As measured, CeVO4 (I41/amd) has a density of 4730 kg/m³ (295 K). According to r2SCAN+U, CeVO4 (I41/amd) has a density of 4.76 g/cm³ and an energy above competing phases of -90 meV/atom.

According to r2SCAN+U, LiV3O4 (C2/m) has a net magnetic moment of 0.0 μB per atom.

At the r2SCAN level, the La3Tl(1 1 1) surface (Pm-3m) shows a work function of 3.1 eV.

At the PBE level, LaIr2BeSi (P4/nmm) shows a volume of 17 Å³ per atom.